Ge6NbTa2 (C222, No. 21), (001) face, 20.3 Å thick layer | SCAN (remark: doubtful: it includes the strain energy of another functional's geometry) | surface energy per unit area 1.97 J/m^2
Hg4MgTe5 (I-4m2, No. 119), (100) face, 6.9 Å thick layer | GGA-PBE (remark: doubtful: it includes the strain energy of another functional's geometry) | surface energy per unit area 0.21 J/m^2